Calculated properties

bare (0001)-oriented ruthenium surface, surface Ru atom (bonded to 9 Ru, and to P of the adsorbate; 0.1 Å above the adsorbate-free surface's top heavy atom; one of 3 alike) beside reacted PCl3 (split into P (on Ru) and 3 × Cl (on Ru)), adsorbate coverage of 0.99 per nm² by r²SCAN on r²SCAN+rVV10 geometries (remark: other products may be lower) => Q$_{Bader}$ of Ru (ground state) -0.02 e, QTAIM charge of Ru in the presence of the core hole, including the hole's charge -0.33 e, CLS_max − CLS_min for Ru 3d5/2 over like atoms (initial state) 0.15 eV